crystal & space group & case & functional & result \\
\hline
ordered Na0.5Li0.5RaF3 & Fm-3m, #225 & - & r2SCAN+rVV10 & formation energy -3.72 eV/atom \\
Ti2GaN MAX phase & - & - & r2SCAN & average volume per atom 12.9 Å^3/atom \\
Ca2InGe2 & P4/mbm, #127 & - & r2SCAN & density 4.71 g/cm3; cohesive energy 3.49 eV/atom; D(E_F) 0.394 per eV per atom \\
ordered TaPtGa0.5Al0.5 & P-4m2, #115 & - & r2SCAN & net spin moment 0.00 μ_B/atom \\
Rb2BeSiO4 & F-43m, #216 & - & PBE0 & computed band gap E_g 7.18 eV \\
Zr2SnB2 & P-6m2, #187 & - & r2SCAN & minimum plasma energy ħω_p over all directions 3.89 eV; ω_p (maximum over directions) 5.17 eV; RMS Fermi velocity v_F,rms 8.07 10⁵ m/s; resistivity–mean free path product 18.1 10⁻¹⁶ Ω m²; (ρλ)_min (best transport axis) 15.4 10⁻¹⁶ Ω m²; worst-axis ρλ product 27.6 10⁻¹⁶ Ω m² \\
In6PbTe2 & I4mm, #107 & - & r2SCAN & width of the spectral range with hyperbolic behavior 0.00 eV; chroma C* 3; perceptual lightness L* 83; a* (CIE 1976 L*a*b*) 1; CIELAB b* -2; minimum plasma frequency over polarization directions 2.06 eV \\
NbAuB & Cmcm, #63 & - & r2SCAN & computed band gap E_g 0.00 eV \\
NaHg2InO4 & C2/m, #12 & gap: HSE06, wavelength: 589, thickness: 500 & r2SCAN with independent particles and HSE06's gap, at long wavelengths & static refractive index in the independent-particle approximation 2.10; zero-frequency birefringence at the independent-particle level 0.356 \\
P2Se2S & C2 & - & r2SCAN+rVV10 & average volume per atom 25.3 Å^3/atom \\
SrGeF4 & P4/nmm & - & r2SCAN, of the electrons alone, at long wavelengths & refraction index 1.679; optical birefringence 0.106 \\
NdAuSb2 & P4/nmm, #129 & - & r2SCAN+rVV10 & average volume per atom 25.1 Å^3/atom \\
CCl4 & P-43m & - & r2SCAN & principal component of the electric field gradient at the chlorine nucleus 41.61 10²¹ V/m²; asymmetry parameter of the electric field gradient at the chlorine site 0.00; NQR frequency ν(³⁵Cl) 41.10 MHz; ³⁵Cl NQCC 82.20 MHz \\
TiNb2O7 & Cm & - & r2SCAN with independent particles and HSE06's gap, at 589 nm & birefringence at 589 nm (if below the direct band gap) 0.025; index of refraction at λ = 589 nm (if hν is below the direct bandgap) 2.28 \\
Cs2SeCl6 & Fm-3m & - & r2SCAN+rVV10 & net spin moment 0.00 μ_B/atom \\
LuRh3H8 & Pm-3m, #221 & - & r2SCAN & average volume per atom 7.5 Å^3/atom \\
RbKSe & F-43m, #216 & - & r2SCAN+rVV10 & density 2.83 g/cm3; cohesive energy 2.75 eV/atom \\
rutile-type CoF2 & - & - & derived from r2SCAN+U and from harmonic phonons (PBEsol) & C_V per unit volume at 298 K from PBEsol harmonic phonons 3.08 MJ/(m³·K) \\
La4Sb3 & I-43d, #220 & - & PBEsol & density 6.99 g/cm3; D(E_F) 1.12 per eV per atom \\
Sr2Hg2PbBi & P3m1, #156 & no spin & r2SCAN & density 8.52 g/cm3; cohesive energy 2.20 eV/atom; D(E_F) 0.521 per eV per atom \\
Na2TaVO6 & R3, #146 & - & r2SCAN & density 5.55 g/cm3; E_compound − E_competing phases 69 meV atom⁻¹; cohesive energy 5.81 eV/atom \\
CuC4N3 & Ima2, #46 & - & r2SCAN & electronic dielectric constant 3.90; lowest optical phonon frequency ω_opt(Γ) 56 1/cm; highest zone-centre vibrational frequency including the LO shift 2291 1/cm \\
Sc2TcCo & Fm-3m, #225 & - & r2SCAN & net spin moment 0.00 μ_B/atom \\
TlTaO3 & Pm-3m, #221 & - & r2SCAN+rVV10 & effective hole mass m_h* along the direction of largest mass 0.513 mₑ; energy separation to the next band at the valence band maximum 2.49 eV; electron Fermi surface complexity factor 19.9 \\